DFT results

optB88-vdW//rev-vdW-DF2 run on conversion of the ring species cyclo[C(CH₃)(O)CHCHCHCH]* to cyclo[C(CH₃)(O)CHCCHCH]* with release of H* onto Rh(100) (remark: the same calculation in rev-vdW-DF2 missed its lab check) finished: forward activation barrier from the adsorbed reactant = 1.00 eV